DFT results

At the PBE0-D3(BJ)//ωB97X-D3(BJ) level, the gas-phase dissociative ionization e⁻ + La(OH)(OEt)2 → La(OH)(OEt)⁺ + OEt + 2 e⁻ (remark: not checked against measurements; a structure keeps a stray imaginary mode) shows a thermochemical threshold at 0 K of 9.24 eV. According to RPBE//rev-vdW-DF2, adsorbed SiHCl3 → adsorbed SiHCl2 + adsorbed Cl on Co/Si-terminated CoSi(100) bearing 1.3 iPr-amd ligands per nm² (1.56 nm² cell, iPr-amd: N,N'-diisopropylacetamidinate) (remark: the saddle is mainly another motion than the bond's breaking) has a reverse activation barrier from the separately adsorbed products of 1.75 eV. At the HSE06 ΔSCF on r2SCAN+rVV10 geometries level, a Zr atom (bonded to 4 N, and to 2 O of the surface) of intact adsorbed Zr(NMe2)4 on pristine (-111) facet of m-HfO2 (coverage 0.76 per nm²) (remark: not checked against measurements; less sure for a transition metal in a compound) shows a Zr 3d5/2 XPS binding-energy shift relative to Zr bonded to 4 N in gas-phase tetrakis(dimethylamino)zirconium of 0.55 eV. At the DFT-HSE06 level, Cr_Zr in baddeleyite (ZrO2) (charge -1, spin 3/2, about C1 symmetry, nucleus: Zr with 7 O at 2.05 to 2.31 Å, 3.3 Å from the atom with the most spin) (remark: hardly checked against measurements for such a metal; the isotropic part is numerically unsure by about 3 MHz; the isotropic part lacks core polarization) shows an isotropic component of the ⁹¹Zr hyperfine tensor of -2.63 MHz. At the r2SCAN+rVV10 level, the etch step (*N)2(*NH)Hf(NH2) + HCl(g) → (*N)2(*NH)HfCl + NH3(g) (HCl replacing NH2; Hf in place of the reacting Si atom; the site also has a dative bond to *NH) on β-phase Si3N4 (0001) surface functionalized with NH2 at 6.0 groups/nm² and NH at 6.0 groups/nm² (1.50 nm² cell) (remark: the saddle covers only a later part of the step; the saddle may be that of another motion) shows a theoretical HOMO–LUMO gap of the thin slab at the transition state, including surface states of 3.79 eV. According to RPBE//rev-vdW-DF2, CHC adsorbed on Ir(100) (remark: the same calculation in rev-vdW-DF2 missed its lab check) has an E_f (vs. CH4(g), H2(g)) of 2.34 eV. According to optB88-vdW//rev-vdW-DF2, the forward step dmap* + H2O2* → Hdmap* + OOH* on copper(111) (Hdmap: 1-dimethylamino-2-propanol, dmap: 1-dimethylamino-2-propoxide) (remark: the same calculation in rev-vdW-DF2 missed its lab check; the top lies below the separated reactants or products) has an activation energy E_a (reference: reactants adsorbed separately) of 0.10 eV. According to r2SCAN on HSE06 geometries, Si_La–Vac_O in hexagonal La2O3 (charge 0, spin 1/2, on the O site with 4 La at a mean 2.39 Å, about Cs symmetry, nucleus: La with 7 O at 2.36 to 2.77 Å, 3.99 Å from the atom with the most spin, mean of 2 alike) (remark: this charge is never the stable one) has a N↑ − N↓ in the atom's Voronoi cell of 0.002 electrons.